Calculated properties

Crystal & Symmetry & Functional & Result \\
\hline
NbO$_{5}$Ta & #11 & PET-OMAD-S (machine-learned potential) & atomic volume 13.8 A^3/atom \\
HfZrC2 & P4/mmm & LDA (VWN) & D(E) averaged from about 0.2 eV below to about 0.2 eV above E$_{F}$ 0.137 states/eV per atom \\